Computed values

| compound | symmetry | functional | result |
|---|---|---|---|
| In8Ge6O20(BO4)(PO4) | P1 | r2SCAN | enthalpy of formation -1.9 eV/atom |
| BaSrAlTaO6 | F-43m | an optimally tuned hybrid with spin-orbit coupling | calculated bandgap energy 5.8 eV |
| HfWC2 | R-3m | r2SCAN | shear elastic modulus 224 GPa; Young's modulus 543 GPa |
| tetragonal NiPt2Sn6 | P4bm | r2SCAN | total magnetic moment per atom 0.0 μB/atom |